1. (1 1 0)-oriented B1 BaTe surface, 22.6 Å thick: DFT (r2SCAN) CBM depth below vacuum 2.52 eV [lab value: BaTe (cubic, Fm-3m): electron affinity = 1.43 eV (298 K)]
2. BiSbTe3 (P21/m), sheet, 1 layer: PBE+D3(BJ) CBM depth below vacuum 4.24 eV
3. SnGe4SeTe4 (R3m), (11-20) surface, 4.2 Å film: HSE03 CBM depth below vacuum 3.90 eV
4. (0 1 0)-oriented ordered GaAs0.2Sb0.8 surface (Cm, No. 8), 8.5 Å thick: DFT (LDA) CBM depth below vacuum 4.04 eV
5. ZrO2, (010) film, about 8 Å thick, with Sn for the outermost Zr: DFT (LDA) CBM depth below vacuum 4.43 eV
6. (11-20)-oriented Ca2Zn2S3Se surface (P3m1, No. 156), 4.2 Å thick: DFT (r2SCAN) CBM depth below vacuum 2.65 eV
7. Ga6SeS5, Cd substituting for Ga (site 3 of 6) in a sheet, on 1 of 18 sublattice sites: HSEsol (remark: doubtful) CBM depth below vacuum 5.75 eV
8. rutile TiO2 (P42/mnm), (001) surface, 14.6 Å film: DFT (LDA) CBM depth below vacuum 4.10 eV [lab value: TiO2 (rutile, P42/mnm): electron affinity = 4 eV]
9. (11-20)-oriented InBP2 surface (R3m, No. 160), 7.3 Å thick: DFT (PBE) CBM depth below vacuum 4.44 eV
10. (0001)-oriented α-quartz SiO2 surface, 12.7 Å thick: DFT (r2SCAN) CBM depth below vacuum 4.19 eV [lab value: SiO2 (phase not stated): electron affinity = 0.9 eV]
11. (0 0 1)-oriented KO4Cl surface (Pnma, No. 62), 10.9 Å thick: DFT (PBE) CBM depth below vacuum 1.44 eV
12. rutile SnO2 (P42/mnm), (001) surface, 6.5 Å film: hybrid DFT (HSE06) CBM depth below vacuum 5.93 eV [lab value: SnO2 (P42/mnm): electron affinity = 4.8 eV]